Calculated properties

1. monoclinic Mg4Ti5SnO16 (Cm, monoclinic): DD-r2SCANH with spin-orbit coupling lowest direct band-to-band transition energy minus band gap in DD-r2SCANH 0.09 eV
2. Cd2SeS (P-4m2): DD-r2SCANH with spin-orbit coupling lowest direct band-to-band transition energy minus band gap in DD-r2SCANH 0.00 eV
3. tetragonal Ba(PF6)2 (P-4m2, tetragonal): DD-r2SCANH with spin-orbit coupling lowest direct band-to-band transition energy minus band gap in DD-r2SCANH 0.00 eV
4. rhombohedral K2Sn2O3: DD-r2SCANH with spin-orbit coupling lowest direct band-to-band transition energy minus band gap in DD-r2SCANH 0.00 eV
5. ilmenite-type MgGeO3 (R-3): DD-r2SCANH with spin-orbit coupling lowest direct band-to-band transition energy minus band gap in DD-r2SCANH 0.12 eV
6. Al10Ge2O19 (P1): DD-r2SCANH with spin-orbit coupling lowest direct band-to-band transition energy minus band gap in DD-r2SCANH 0.00 eV
7. orthorhombic HgCd4Se4S (Imm2, orthorhombic): DD-r2SCANH with spin-orbit coupling lowest direct band-to-band transition energy minus band gap in DD-r2SCANH 0.00 eV
8. full-Heusler Fe2TiSi: DD-r2SCANH lowest direct band-to-band transition energy minus band gap in DD-r2SCANH 0.04 eV
9. MgSbF5 (C2/c): DD-r2SCANH with spin-orbit coupling lowest direct band-to-band transition energy minus band gap in DD-r2SCANH 0.03 eV
10. K2Ge2O5 (Cc): DD-r2SCANH with spin-orbit coupling lowest direct band-to-band transition energy minus band gap in DD-r2SCANH 0.00 eV
11. tetragonal Cs3ScF6 (P4/mnc, tetragonal): DD-r2SCANH with spin-orbit coupling lowest direct band-to-band transition energy minus band gap in DD-r2SCANH 0.07 eV
12. double perovskite Sr2AlTaO6 (Fm-3m, cubic): DD-r2SCANH with spin-orbit coupling lowest direct band-to-band transition energy minus band gap in DD-r2SCANH 0.00 eV
13. monoclinic Ti3SnO8 (P2, monoclinic): DD-r2SCANH with spin-orbit coupling lowest direct band-to-band transition energy minus band gap in DD-r2SCANH 0.16 eV
14. tetragonal Rb2ZnSnS4 (I-4, tetragonal): DD-r2SCANH with spin-orbit coupling lowest direct band-to-band transition energy minus band gap in DD-r2SCANH 0.00 eV
15. AgCuHgSiS4 (I-4): DD-r2SCANH with spin-orbit coupling lowest direct band-to-band transition energy minus band gap in DD-r2SCANH 0.00 eV
16. rhombohedral Lu3AlO6 (R-3, rhombohedral): DD-r2SCANH with spin-orbit coupling lowest direct band-to-band transition energy minus band gap in DD-r2SCANH 0.17 eV
17. triclinic CaSn2F6 (P-1, triclinic): DD-r2SCANH with spin-orbit coupling lowest direct band-to-band transition energy minus band gap in DD-r2SCANH 0.05 eV
18. LiC6O5N2H5 (P21/m): DD-r2SCANH lowest direct band-to-band transition energy minus band gap in DD-r2SCANH 0.47 eV
19. thortveitite (Sc2Si2O7) (C2/m, monoclinic): DD-r2SCANH lowest direct band-to-band transition energy minus band gap in DD-r2SCANH 0.20 eV
20. rhombohedral GaSiTe (R-3m, rhombohedral): DD-r2SCANH with spin-orbit coupling lowest direct band-to-band transition energy minus band gap in DD-r2SCANH 0.46 eV
21. tetragonal Cd2GeSiAs4 (I-4, tetragonal): DD-r2SCANH with spin-orbit coupling lowest direct band-to-band transition energy minus band gap in DD-r2SCANH 0.00 eV
22. monoclinic Ag2CdSnSeS3 (Pc, monoclinic): DD-r2SCANH with spin-orbit coupling lowest direct band-to-band transition energy minus band gap in DD-r2SCANH 0.00 eV
23. tetragonal MgCd3S4 (P-4m2, tetragonal): DD-r2SCANH with spin-orbit coupling lowest direct band-to-band transition energy minus band gap in DD-r2SCANH 0.00 eV
24. cubic HfW2O8: DD-r2SCANH with spin-orbit coupling lowest direct band-to-band transition energy minus band gap in DD-r2SCANH 0.07 eV